Crystal & Symmetry & Functional & Average nearest-neighbor distance at the 3-coordinate Ti site [Å] \\
\hline
TaTiC & Cm, monoclinic & r²SCAN & 2.146 \\